Calculated properties

formula & space group & system & method & remark & apparent Hall density at T = 295 K based on the magnitude of the average R$_H$ [×10²² cm⁻³] & Hall mobility μ$_H$ at 295 K per nanometer of mean free path [cm²/Vs] \\
\hline
A15 Mo$_3$Ir & - & at the r2SCAN equilibrium geometry & r²SCAN+SOC + Boltzmann transport with a constant mean free path & the same calculation in r2SCAN missed its lab check; the lattice has imaginary phonons at 295 K in one or more functionals; the mean Hall coefficient's sign depends on the scattering that is assumed & 37.7 & 0.149 \\
Sc5Sn3 & P63/mcm & r2SCAN structure & HSE06 + Boltzmann transport with a constant mean free path & the same calculation in r2SCAN missed its lab check & 1.51 & 1.12 \\
SrCu$_2$Sn$_2$ & C2/m & crystal structure from r²SCAN, cell edges b, c, a in order of increasing length & HSE06 + Boltzmann transport with a constant mean free path & the same calculation in r2SCAN missed its lab check & 2.76 & 1.41 \\
Y$_3$Os & Pnma & at the r2SCAN equilibrium geometry, lattice constants ordered c < a < b & PBEsol + Boltzmann transport with a constant mean free path & the same calculation in r2SCAN missed its lab check & 1.17 & 1.68 \\
AuGa & Pnma & at the r2SCAN equilibrium geometry, lattice constants ordered b < a < c & HSE06 + Boltzmann transport with a constant mean free path & the same calculation in r2SCAN missed its lab check; so anisotropic that a polycrystal's value can lie far from the mean & 12.4 & 0.376 \\
LiIrGa2 & Fm-3m & r2SCAN structure & HSE06 + Boltzmann transport with a constant mean free path & the same calculation in r2SCAN missed its lab check & 10.8 & 0.687 \\
Zr$_5$Ge$_3$ & P6$_3$/mcm & at the r2SCAN equilibrium geometry & PBEsol + Boltzmann transport with a constant mean free path & the same calculation in r2SCAN missed its lab check & 4.18 & 0.584 \\
Nb$_6$Zn$_7$ & R$\bar{3}$m & at the r2SCAN equilibrium geometry & r²SCAN+SOC + Boltzmann transport with a constant mean free path & the same calculation in r2SCAN missed its lab check & 0.963 & 2.03 \\